r²SCAN on r²SCAN+rVV10 geometries run on α-cristobalite SiO₂(101) surface with 2.4 OSi(CH3)3 and 2.4 OH groups per nm², C atom (in a molecule with no bond to the surface; bonded to 2 O and C) of intact adsorbed EtCOOH, coverage 0.61 × 10¹⁴ cm⁻² (remark: one of several forms of this termination; at best metastable, as a reacted form is lower; less sure, as electrons probably drifted into a level that the hole pulls down) finished: Bader charge on C in the core-hole state, including the charge of the hole = 0.50 e, core-hole-induced increase in the adsorbate's Bader electron count (overestimates CT) = 0.12